## cubic GaP(110) on top of orthorhombic BaTiO$_3$(010)
r2SCAN+rVV10 with HSE06 band edges results
valence band lineup (GaP measured from BaTiO$_3$): 3.26 eV
conduction band lineup (GaP measured from BaTiO$_3$): 1.96 eV

## orthorhombic AlGaN$_2$(010) [wurtzite (10-10)] on top of rhombohedral CuGaO$_2$(11$\bar{2}$0)
r2SCAN+rVV10 with HSE06 band edges results
valence band lineup (AlGaN$_2$ measured from CuGaO$_2$): -0.46 eV
conduction band lineup (AlGaN$_2$ measured from CuGaO$_2$): 1.49 eV

## R-3c ScBO3(10-14) on P41212 SiO2(001)
r2SCAN+rVV10 with HSE06 band edges results
valence band lineup (ScBO$_3$ measured from SiO$_2$): 0.31 eV
conduction band lineup (ScBO$_3$ measured from SiO$_2$): -0.92 eV

## I41/amd YVO4(100) on Fm-3m HfO2(111)
r2SCAN+rVV10 with HSE06 band edges results
valence band lineup (YVO$_4$ measured from HfO$_2$): -0.49 eV
conduction band lineup (YVO$_4$ measured from HfO$_2$): -1.47 eV